La4AlPt3Ge4 (lanthanum aluminum platinum germanide) (#5) / r²SCAN / D(E) averaged from about 0.4 eV below to about 0.4 eV above E_F: 0.596 states/eV per atom / maximum phonon frequency at Γ (simulation cell): 351.9 cm⁻¹ / enthalpy of mixing ΔH_mix from the I41md end members LaAlGe and LaPtGe: 11.94 meV/atom
PbCdSSe (#186) / LDA (remark: doubtful) / effective mass of electrons: 0.53 m_e